Calculated properties

crystal & space group & system & functional & remark & solution energy (Zr-rich, Co from bulk Co) [eV] & solution energy (B-rich, Co from bulk Co) [eV] \\
\hline
zirconium diboride & No. 191 & substitutional Co on the B site, rich conditions defined by equilibrium with the elemental solids or by vacancy formation energies falling to zero, other intermetallic or compound phases disregarded & optB86b-vdW on r2SCAN geometries & not checked against measurements; may not be converged with the cell's size & 1.24 & 2.82 \\